Simulation summary

compound	space group	case	theory	remark	result
(001) Sn4S5 surface	I4/m	t_film = 5.5 Å	PBEsol	-	average nearest-neighbor distance ⟨dNN⟩ 2.581 Å; slab thickness between the outermost nuclei 3.217 Å; minimum nearest-neighbour distance 2.560 Å
CrV4	R-3m	neutral Cr vacancy, vanadium-rich, 35 atoms/cell	vdW-DF2	doubtful: it includes the strain energy of another functional's geometry	formation energy E_f 2.0 eV
CsRbTe3	Cmc21	(110) surface, 13.7 Å film	HSE06	-	calculated minimum direct band gap 1.570 eV
GaInSrO4	Imma	-	HSE06	-	enthalpy of formation -2.0 eV per atom
Tl2RbClBr2	Cm	-	PBEsol	doubtful	hole effective mass (harmonic mean over directions) 0.950 mₑ
Cd2Pb8SeS5Te4	Cm	-	r2SCAN	-	hole effective mass (harmonic mean over directions) 0.326 mₑ
chalcopyrite zinc germanium arsenide	-	Cl dopant on an As site, 1 in every 16 substituted	HSE06	doubtful	cell spin magnetic moment 0.250 μB; largest local magnetic moment (spin contribution) 0.034 μB
Sn2Si4CGe5	R3	Sb dopant on a Sn site (next to 4 Ge), Sb doping level: 25%	BEEF-vdW	-	near-Fermi-level density of states (DOS, window half-width ≈ 0.4 eV) 0.253 states/eV per atom
InAl5As5Sb	Cm	neutral In interstitial, 36-atom cell	r2SCAN	-	largest displacement magnitude among host-lattice atoms 0.121 Å
Ga2CuBa	Cmcm	-	r2SCAN	-	a 4.133 Å; unit-cell edge length b 12.34 Å; lattice constant c 7.163 Å; crystal density 6.189 g/cm3; average nearest-neighbor distance ⟨dNN⟩ 2.711 Å; minimum nearest-neighbour distance 2.485 Å
(110) SnGe2 surface	Cmcm	8.2 Å thick hydrogen-passivated film	MS0	-	conduction band minimum below the vacuum level 3.6 eV
Ti3NbFe2	P4/mmm	-	LDA	-	calculated E_gap 0.0 eV